First-principles data

Crystal & Space group & System & Functional & Remark & Valence band maximum below the vacuum level [eV] \\
\hline
WSSe & Cm, #8 & atomically thin sheet, thickness 1 layer & DFT (PBE) & - & 5.29 \\
mercury sulfide HgS & - & thin (110)-oriented layer, ca. 12 Å thick & WC & - & 5.52 \\
ZrSSe & P3m1 & sheet, 5 layers & PBE+D3(BJ) & doubtful & 5.76 \\
ordered Hf0.5Zr0.5O2 & Pc, #7 & (010) surface, t_film = 10.5 Å & HSE06 hybrid DFT & doubtful: the cells may differ in a second way, such as a distortion that only some of them made, so their differences needn't come from the stated change & 8.26 \\